Simulation summary

Task: estimate the SevenNet-l3i5 (machine-learned potential) result for rhombohedral ordered Hg0.4Zn0.6S in R3m, No. 160 (remark: without LO-TO splitting).
Answer: maximum zone-center phonon frequency (no LO-TO splitting) 314 cm^-1

Q: What does DFT-r2SCAN give for rhombohedral LaAuGa2 in R-3m, No. 166 (remark: without LO-TO splitting)?
A: The maximum zone-center phonon frequency (no LO-TO splitting) is 178 cm^-1.

Q: What does HSE03 give for trigonal CaNi2InZn2 in P-3m1, No. 164 (on the lattice of CaNi2AgZn2) (remark: without LO-TO splitting)?
A: The maximum zone-center phonon frequency (no LO-TO splitting) is 219 cm^-1.

Task: estimate the DFT-PBEsol result for triclinic MgGaAlSeSTe2 in P1, No. 1 (remark: without LO-TO splitting).
Answer: maximum zone-center phonon frequency (no LO-TO splitting) 399 cm^-1

Task: estimate the DFT-r2SCAN result for MgHg3SSe2Te in Cm (-1.2% biaxial strain in the (100) plane) (remark: without LO-TO splitting).
Answer: maximum zone-center phonon frequency (no LO-TO splitting) 340 cm^-1

Q: What does rev-vdW-DF2 give for tetragonal SrCuGe3 in I4mm, No. 107 (remark: without LO-TO splitting)?
A: The maximum zone-center phonon frequency (no LO-TO splitting) is 207 cm^-1.

Task: estimate the PET-OMAD-S (machine-learned potential) result for tetragonal CaZn2SSe2 in I-4m2, No. 119 (remark: without LO-TO splitting).
Answer: maximum zone-center phonon frequency (no LO-TO splitting) 293 cm^-1

Q: What does DFT-PBEsol give for orthorhombic ordered Sr2As0.5P0.5 in Cmcm, No. 63 (remark: without LO-TO splitting)?
A: The maximum zone-center phonon frequency (no LO-TO splitting) is 218 cm^-1.